Simulation summary

## Ta3B2 (P4/mbm), (101) surface, 7.2 Å film
GGA-PBEsol results
surface formation energy: 3.93 J/m^2

## CaF2 (Fm-3m), (311) surface, 16.3 Å film
GGA-PBEsol results
surface formation energy: 0.99 J/m^2
experimental value: CaF2 (Fm-3m): surface energy = 0.45 J/m² (298 K)

## rhombohedral Ir2Pd3 intermetallic (R-3m, #166), (10-11) slab, 7.1 Å film
r²SCAN results
surface formation energy: 2.19 J/m^2

## tetragonal V5MoMn4 intermetallic (P4/mmm, #123), (101) slab, 8.5 Å film
r²SCAN results
surface formation energy: 3.57 J/m^2

## trigonal Ga4NP3 (P3m1, #156), (11-20) slab, 9.2 Å film
r²SCAN results
surface formation energy: 0.48 J/m^2

## tetragonal Nb4N5 (niobium nitride) (I4/m, #87), (110) slab, 19.3 Å film
HSE results
remark: doubtful: it includes the strain energy of another functional's geometry
surface formation energy: 2.34 J/m^2

## rhombohedral VPd2Au intermetallic (R3m, #160), (11-20) slab, 4.1 Å film
MACE-MPA-0 (machine-learned potential) results
surface formation energy: 1.42 J/m^2

## tetragonal CaLa2Cu3 intermetallic (P4/mmm, #123), (110) slab, 10.0 Å film
DFT-LDA results
remark: doubtful: it includes the strain energy of another functional's geometry
surface formation energy: 0.86 J/m^2

## ScNbSi (P4/nmm), (100) surface, 9.6 Å film
r2SCAN+rVV10 results
remark: doubtful: it includes the strain energy of another functional's geometry
surface formation energy: 2.24 J/m^2

## BaCuAlSi2 (I-4m2), (100) surface, 8.7 Å film
vdW-DF3-opt1 results
remark: doubtful: it includes the strain energy of another functional's geometry
surface formation energy: 0.96 J/m^2

## Mg4Pd3Au (R-3m), (11-20) surface, 6.7 Å film
HSE results
remark: doubtful: it includes the strain energy of another functional's geometry
surface formation energy: 1.06 J/m^2

## rhombohedral VTi3C3N (R3m, #160), (11-20) slab, 4.5 Å film
MS-B86bl results
remark: doubtful: it includes the strain energy of another functional's geometry
surface formation energy: 3.46 J/m^2

## orthorhombic BeZn4Se3Te2 (Imm2, #44), (100) slab, 8.1 Å film
PET-OMAD-S+D3(BJ) (machine-learned potential) results
surface formation energy: 0.61 J/m^2

## rhombohedral Pd2NiAu intermetallic (R-3m, #166), (11-20) slab, 5.5 Å film
AM05 results
remark: doubtful: it includes the strain energy of another functional's geometry
surface formation energy: 1.90 J/m^2

## monoclinic LaN2 (lanthanum nitride) (C2/c, #15), (010) slab, 4.1 Å film
optPBE-vdW results
remark: doubtful: it includes the strain energy of another functional's geometry
surface formation energy: 1.30 J/m^2

## tetragonal Y4ScCu5 intermetallic (P4/mmm, #123), (110) slab, 7.2 Å film
HSE12 results
remark: doubtful: it includes the strain energy of another functional's geometry
surface formation energy: 1.21 J/m^2

## LaRu2P2 (I4/mmm), (101) surface, 3.8 Å film
PET-OMat-S (machine-learned potential) results
surface formation energy: 1.49 J/m^2

## tetragonal Ti4CuGa5 intermetallic (P4/m, #83), (101) slab, 13.1 Å film
HSEsol results
remark: doubtful: it includes the strain energy of another functional's geometry
surface formation energy: 2.37 J/m^2

## orthorhombic ZrNb2Mo2 intermetallic (Cmcm, #63), (001) slab, 4.7 Å film
PET-MAD-S 1.6 (machine-learned potential) results
surface formation energy: 2.26 J/m^2

## orthorhombic BaCaZnBi2 intermetallic (Cmc2_1, #36), (100) slab, 7.1 Å film
GGA-PBEsol results
surface formation energy: 0.67 J/m^2

## tetragonal Y2PdGe2 (yttrium palladium germanide) (P4/mbm, #127), (100) slab, 6.8 Å film
optB88-vdW results
remark: doubtful: it includes the strain energy of another functional's geometry
surface formation energy: 1.33 J/m^2

## monoclinic ordered Ga0.8Al0.2P0.6Sb0.4 (Cm, #8), (010) slab, 6.1 Å film
r2SCAN+SOC results
remark: doubtful: it includes the strain energy of another functional's geometry
surface formation energy: 0.75 J/m^2

## cubic TiTaNbIr intermetallic (F-43m, #216), (110) slab, 8.9 Å film
r²SCAN results
surface formation energy: 2.53 J/m^2

## monoclinic Cu2SiSe3 (Cc, #9), (010) slab, 17.4 Å film
PBEsol+U results
remark: doubtful: it includes the strain energy of another functional's geometry
surface formation energy: 0.46 J/m^2

## monoclinic AgIBr2 (C2/m, #12), (100) slab, 3.7 Å film
PBEsol+D3(BJ) results
remark: doubtful: it includes the strain energy of another functional's geometry
surface formation energy: 0.24 J/m^2

## HfCu4Zn4 (I4/mmm), (100) surface, 4.2 Å film
PET-OMat-S (machine-learned potential) results
surface formation energy: 1.32 J/m^2

## TiNiSi-type YPdAl, (001) slab, 7.7 Å film
MS1 results
remark: doubtful: it includes the strain energy of another functional's geometry
surface formation energy: 1.49 J/m^2

## orthorhombic ordered Mg0.5Cd0.5S (Pna2_1, #33), (010) slab, 8.1 Å film
PET-OMAD-S (machine-learned potential) results
surface formation energy: 0.47 J/m^2

## B2 ScZn (Pm-3m), (110) surface, 11.7 Å film
GGA-PBEsol results
surface formation energy: 1.46 J/m^2

## rhombohedral Y2SiSe (R-3m, #166), (11-20) slab, 12.1 Å film
SevenNet-0 (machine-learned potential) results
surface formation energy: 1.10 J/m^2

## cubic Rb2NaRuF6 (rubidium sodium ruthenium fluoride) (Fm-3m, #225), (110) slab, 9.0 Å film
r²SCAN results
remark: doubtful: the reference from which the result counts may be unsound
surface formation energy: 0.37 J/m^2

## monoclinic ordered PbS0.25Se0.75 (C2/m, #12), (010) slab, 4.3 Å film
HSE results
surface formation energy: 0.18 J/m^2